First-principles data

crystal, case, theory, net IAO charge on the outer-sphere waters [e]
[CeF₅(OH)]3− in water, "six-coordinate octahedral, total spin 1/2", ωB97M-V/SMD//B3LYP-D4 with 12 explicit outer waters, -0.90
[Zr(C₃H₃O₄)(OH)(H₂O)₅]²⁺ in aqueous solution, "dodecahedral, singlet, ligand bound by 2 carboxyl O, protonated at carboxyl O; ligand, in any protonation state: malonate", ωB97M-V/SMD//B3LYP-D4 with 12 explicit outer waters, 0.60